DFT results

| formula | space group | case | functional | remark | result |
|---|---|---|---|---|---|
| SbBr3 | R-3, #148 | sheet, N = 3 layers | r²SCAN+D4 | - | CBM depth below vacuum 3.91 eV |
| Ti2NP | R-3m, #166 | - | DFT (r2SCAN) | doubtful: the average over energy may be far from the value at the Fermi level itself, and can even change the other way | mean density of states in a window of roughly ±0.4 eV centred on E_F 0.420 states/eV per atom |
| HgZnSSe | P3m1, #156 | (11-20) surface, 6.1 Å thick | r²SCAN+D4 | - | E_vac − E_VBM 6.01 eV |
| CuPt-ordered InP0.5As0.5 | - | (11-20) surface, 4.2 Å thick | DFT (r2SCAN) | - | CBM depth below vacuum 3.49 eV |
| WMo2Si6 | C222, #21 | (001) surface, 6.5 Å thick | DFT-LDA | - | WF 4.48 eV |
| HfWO5 | Cc, #9 | - | DFT-LDA | - | heat of formation -3.03 eV/atom |
| W2MoSi6 | C222, #21 | (001) surface, 19.8 Å thick | DFT (PBE) | - | WF 4.19 eV |
| PtCuSn2 | P-3m1, #164 | (10-10) surface, 14.1 Å thick | RPBE | doubtful: it includes the strain energy of another functional's geometry | surface energy per unit area 0.73 J m-2 |